Formula, Symmetry, System, Method, Remark, Formation energy [eV]
monoclinic Pd2SnTe3Se3, Cm, "Pd_Se[0] defect (next to 3 Pd), vs. pure elements, 27 atoms/cell", PBEsol, doubtful, 0.24